crystal & case & method & remark & BE(O 1s) relative to E$_{vac}$ of the surface prior to adsorption (single-line experimental calibration) [eV] & binding energy offset of the oxygen 1s photoemission peak from the substrate's own peak [eV] \\
\hline
OH-terminated amorphous InGaZnO$_{4}$ (6.9 OH nm⁻²) & O atom (bonded to H and C, and to Ga of the surface; donating an H bond to O) of intact adsorbed EtOH, surface concentration Γ = 0.86 nm⁻² & PBEsol ΔSCF on r2SCAN+rVV10 geometries & its lab check passed, but had no case like this; one small patch, and a learned potential made the glass; the surface is metastable, as it has a lower form & 537.46 & 2.82 \\